DFT results

We ran r2SCAN on LaNaP2S6 (P-31c, no. 163) and found that its bulk modulus K is 14 GPa.

We ran r²SCAN+U on BaCu3O4 (Cmmm, no. 65) and found that its bulk modulus K is 88 GPa.